* CuAl2 (I4/mcm), N trapped at a vacancy of Al, N next to 4 Al, including the vacancy's formation, N taken from NH3 with release of H2, removed Al referred to the pure element: PBEsol on rescaled r2SCAN geometries (remark: not checked against measurements) E_sol (no ZPE) 1.22 eV, ZPE-corrected solution energy (ZPE from r2SCAN) 0.82 eV
* interstitial metal atom, In, in organosilicate low-k dielectric (SiCOH) with [CH3]/[Si] = 2/3, charge +2, Fermi level at mid-gap, mean over cells' lowest sites: PBEsol on r2SCAN geometries (remark: not checked against measurements; the glass is a bond-switching model) insertion energy relative to bulk In 4.49 eV, solution energy relative to an isolated In atom 1.77 eV
* vitreous Sc2O3, one H2O molecule, at one cell's lowest site, centred 2.03 Å from the nearest atom of the undisturbed glass, closest contact H to O 1.34 Å: rev-vdW-DF2 on r2SCAN+rVV10 geometries (remark: not checked against measurements; a learned potential made the glass; bonds of the glass change; for the intact gas, which may also react with the glass) incorporation energy E_inc (free-gas reference, negative means bound) 0.12 eV
* excess Al atom in non-crystalline TiB2, relaxed from the largest voids, mean over sites: RPBE on r2SCAN geometries (remark: not checked against measurements; a learned potential made the glass; the glass settled further at some sites) insertion energy relative to bulk Al -0.08 eV
* an extra Ir atom in amorphous Ru50Ta50, relaxed from the largest voids, mean over sites: RPBE on r2SCAN geometries (remark: not checked against measurements; a learned potential made the glass) insertion energy relative to bulk Ir -0.20 eV, saddle-point solution energy of the lowest-barrier hop vs. bulk Ir 0.75 eV
* densified a-SiO2, one Xe atom, at one cell's lowest site, centred 2.68 Å from the nearest atom of the undisturbed glass, closest contact Xe to O 3.12 Å: PBE0-D3(BJ) on r2SCAN+rVV10 geometries (remark: not checked against measurements; the glass is a bond-switching model) incorporation energy E_inc (free-gas reference, negative means bound) 0.08 eV
* AlNTi2 (P63/mmc, #194), cobalt substitutional on aluminum: PBEsol on r2SCAN geometries (remark: not checked against measurements) Co impurity formation energy, referenced to bulk Co and bulk Al 1.24 eV
* vitreous Al2SiO5, one N2 molecule, at one cell's lowest site, centred 2.71 Å from the nearest atom of the undisturbed glass, closest contact N to Al 2.34 Å: r2SCAN on r2SCAN+rVV10 geometries (remark: not checked against measurements; a learned potential made the glass) incorporation energy E_inc (free-gas reference, negative means bound) -0.09 eV
* titanium trialuminide (I4/mmm, #139), iron substitutional on titanium, rich limits set by the pure elements or spontaneous vacancies, ignoring other compounds: optB86b-vdW on r2SCAN geometries (remark: not checked against measurements) dissolution energy of Fe from bulk Fe (Ti-rich) 1.25 eV, dissolution energy of Fe from bulk Fe (Al-rich) -0.37 eV
* zirconium nitride (Fm-3m, #225), interstitial cobalt atom: r²SCAN (remark: not checked against measurements) E_sol(Co) vs. bulk Co 6.06 eV
* titanium nitride (Fm-3m, #225), F trapped at a vacancy of N, F next to 6 Ti and 12 N, including the vacancy's formation, F taken from HF with release of H2, removed N referred to the pure element: RPBE on rescaled r2SCAN geometries (remark: not checked against measurements) E_sol (no ZPE) 2.13 eV, ZPE-corrected solution energy (ZPE from r2SCAN) 2.07 eV
* OSG network (SiCOH) of composition Si27C18O45H54 with 1.5 silicon atoms per CH3 group, one HF molecule, at one cell's lowest site, centred 2.12 Å from the nearest atom of the undisturbed glass, closest contact H to O 1.59 Å: r2SCAN on r2SCAN+rVV10 geometries (remark: not checked against measurements; the glass is a bond-switching model) incorporation energy E_inc (free-gas reference, negative means bound) -0.41 eV
* interstitial Tl impurity in hydrogenated silicon carbonitride dielectric (amorphous SiCN:H, [H] = 39 at.%), charge 0, mean over cells' lowest sites: HSE06 on r2SCAN geometries (remark: not checked against measurements; the glass is a bond-switching model) solution energy relative to an isolated Tl atom -0.33 eV
* excess Mg atom in non-crystalline Ti37Al27C36, relaxed from the largest voids, mean over sites: PBEsol on r2SCAN geometries (remark: not checked against measurements; a learned potential made the glass) insertion energy relative to bulk Mg 0.62 eV
* ruthenium aluminide (Pm-3m, #221), interstitial nitrogen atom, most stable site, N next to 2 Al and 4 Ru, N taken from N2 gas: r2SCAN+rVV10 on rescaled r2SCAN geometries (remark: not checked against measurements) E_sol (no ZPE) 0.32 eV, ZPE-corrected solution energy (ZPE from r2SCAN) 0.36 eV
* amorphous SiO2 with one OH group to six Si (modelled as Si36O75H6), one CO molecule, at one cell's lowest site, centred 3.27 Å from the nearest atom of the undisturbed glass, closest contact C to O 3.13 Å: r2SCAN+rVV10 (remark: not checked against measurements; the glass is a bond-switching model) incorporation energy E_inc (free-gas reference, negative means bound) -0.36 eV, ZPE correction to E_sol 0.03 eV
* rhodium metal (Fm-3m, #225), S trapped at a vacancy, S next to 8 Rh, including the vacancy's formation, S taken from H2S with release of H2: r²SCAN (remark: not checked against measurements) E_sol (no ZPE) 1.19 eV, ZPE-corrected solution energy 1.09 eV
* carbon-doped oxide (SiCOH) with one CH3 for every three Si (amorphous Si30C10O55H30 model), one CH4 molecule, at one cell's lowest site, centred 3.06 Å from the nearest atom of the undisturbed glass, closest contact H to H 2.83 Å: rev-vdW-DF2 on r2SCAN+rVV10 geometries (remark: not checked against measurements; the glass is a bond-switching model) incorporation energy E_inc (free-gas reference, negative means bound) -0.31 eV
* pentatitanium trisilicide (P63/mcm, #193), O trapped at a vacancy of Si, O next to 3 Ti, including the vacancy's formation, O taken from H2O with release of H2, removed Si referred to the pure element: PBEsol on rescaled r2SCAN geometries (remark: not checked against measurements; a site further from the vacancy may bind it more) E_sol (no ZPE) 1.93 eV, ZPE-corrected solution energy (ZPE from r2SCAN) 1.69 eV
* fluorosilicate glass (SiOF) with 7% F (modelled as Si36F8O68), one HF molecule, at one cell's lowest site, centred 2.61 Å from the nearest atom of the undisturbed glass, closest contact H to O 1.71 Å: PBE0-D3(BJ) on r2SCAN+rVV10 geometries (remark: not checked against measurements; the glass is a bond-switching model) incorporation energy E_inc (free-gas reference, negative means bound) -0.36 eV
* tantalum disilicide (P6222, #180), zinc substitutional on silicon: RPBE on r2SCAN geometries (remark: not checked against measurements) Zn impurity formation energy, referenced to bulk Zn and bulk Si 0.65 eV
* hydrogenated amorphous silicon, with 10% H (modelled as H12Si108), one N2 molecule, at one cell's lowest site, centred 2.48 Å from the nearest atom of the undisturbed glass, closest contact N to H 2.52 Å: r2SCAN+rVV10 (remark: not checked against measurements; a learned potential made the glass; for the intact gas, which may also react with the glass) incorporation energy E_inc (free-gas reference, negative means bound) -0.15 eV, ZPE correction to E_sol 0.03 eV
* added aluminum atom in amorphous SiOₓ at x = 1.75, charge +3, Fermi level at mid-gap, mean over cells' lowest sites: r²SCAN (remark: not checked against measurements; the glass is a bond-switching model) insertion energy relative to bulk Al 6.11 eV, solution energy relative to an isolated Al atom 2.53 eV
* excess Nb atom in non-crystalline Ta4N5, relaxed from the largest voids, mean over sites: PBEsol on r2SCAN geometries (remark: not checked against measurements; a learned potential made the glass) insertion energy relative to bulk Nb -0.79 eV